crystal; symmetry; method; remark; result; expt.
Ba7La; Fm-3m; r2SCAN; -; "plasma frequency 2.08 eV; √⟨v_F²⟩ 3.11 ×10⁵ m/s; resistivity–mean free path product (ρλ) 38.4 ×10⁻¹⁶ Ω m²; spin polarisation of the current 42 %"; -
Sc6Ru5Ga; #71; r2SCAN; -; bulk modulus 140 GPa; -
fergusonite cerium orthoniobate; -; r²SCAN+U; -; "number of 5d electrons per cerium atom in filled states 1.1; normalized first moment of the occupied Ce 5d projected density of states about the VBM -5.53 eV; number of 4f electrons per cerium atom in filled states 1.2; normalized first moment of the occupied Ce 4f projected density of states about the VBM -0.42 eV; number of 4d electrons per niobium atom in filled states 2.6; normalized first moment of the occupied Nb 4d projected density of states about the VBM -6.07 eV"; -
delafossite copper(I) ferrite; -; r²SCAN+U; -; "modulus of rigidity (G) 52.6 GPa; Young's modulus 142 GPa; Poisson's ratio 0.35; crystal density 5.50 g/cm^3; bulk modulus −V(∂P/∂V) 149 GPa; universal elastic anisotropy index 2.6"; density = 5.52 g/cm³ (delafossite, calculated from cell of artificial material, X-ray density), bulk modulus = 156 GPa (delafossite, powder, 3rd-order Birch-Murnaghan fit, high-pressure XRD)
HfZr2Ni4Bi2Sb2; #121; r²SCAN + spin-orbit coupling; -; "valence-band spin-splitting energy 44 meV; VB spin-splitting coefficient α 0.59 eV Å; magnitude of the conduction-band spin splitting 0.00 meV; CB spin-splitting coefficient α 0.10 eV Å"; -
Sc2HfPt3; #71; r2SCAN; -; "modulus of rigidity (G) 50.3 GPa; Young's modulus 136 GPa; Poisson's ratio 0.35; crystal density 12.7 g/cm^3; bulk modulus −V(∂P/∂V) 153 GPa; universal elastic anisotropy index 0.48"; -
Ti4Nb3Al; #123; r2SCAN; With all its spins parallel, the crystal lies 20 meV per spin above this order in r2SCAN, which is far less than in the model. So its spins don't follow the model, and none of these values can be relied on; mean local plus induced spin moment per Ti atom 1.08 μ_B; -
Zr2ON2; #9; r2SCAN; -; "average Bader charge of Zr 2.45 e; average Bader charge of O -1.40 e; average Bader charge of N -1.75 e"; -
TiTa6C3S6; C2/m; r2SCAN; -; total magnetic moment per atom 0.09 μ_B/atom; -
Ba3Al3Si2; Cmcm; r2SCAN; -; "zz component of the Si electric-field-gradient tensor in its principal axis system -1.20 ×10²¹ V/m²; Si-site field-gradient asymmetry parameter 0.83"; -
Mg2CuAg; Fm-3m; r2SCAN; -; "CIELAB lightness 91; CIELAB red-green coordinate a* -6; CIE 1976 b* coordinate -2; C* 6"; -
NaLaSe2; #166; r²SCAN+rVV10 shifted to the HSE06 gap; -; "optical absorption edge at 1 μm⁻¹ (direct transitions only) 3.41 eV; theoretical optical absorption onset relative to E_g 0.60 eV; optical absorption edge at 10 μm⁻¹ (direct transitions only) 3.45 eV; direct absorption coefficient at 589 nm 0.00 per μm; maximum theoretical PV efficiency for a 0.5-micrometer-thick absorber (direct absorption only) 1.3 %"; -
Y2Ni3ZnSn4; #115; r2SCAN; -; ΔH_f -0.48 eV/atom; -
Ba6AgIn; I4/mmm; r2SCAN; -; bulk modulus 13 GPa; -
SrPt(SO4)2; #12; r2SCAN; elastically unstable; "C11 33.0 GPa; C12 20.9 GPa; C13 19.1 GPa; C22 178 GPa; C23 53.5 GPa; C33 59.7 GPa"; -
Y4Zn2In5; #10; r2SCAN; -; "CIELAB lightness 78; CIELAB red-green coordinate a* 0.00; CIE 1976 b* coordinate 0.00; C* 1"; -